Compound	Space group	Functional	Result
SrPdSn2	Cmcm	r²SCAN	unscreened plasma frequency 4.31 eV; Fermi velocity v_F (rms) 7.53 ×10⁵ m/s; product of resistivity and mean free path 20.9 ×10⁻¹⁶ Ω m²; minimum plasma energy ħω_p 4.05 eV; max. plasma freq. 4.47 eV; ρλ product along the best axis 18.5 ×10⁻¹⁶ Ω m²
C17H17BrN2	P-1	r2SCAN+rVV10 shifted to the HSE06 gap	long-wavelength refractive index 1.80; optical dielectric constant 3.22; RI at 589 nm 1.84; optical anisotropy Δn in the long-wavelength limit 0.096; Δn at 589 nm 0.105; Abbe number 25